DFT results

We ran r2SCAN with HSE06 band edges on a copper vacancy defect in BaCu$_2$O$_2$ (I4$_1$/amd) (optimal growth conditions for forming the defect) (remark: further charges may be stable) and found that its formation energy with Fermi level in mid gap is 0.78 eV.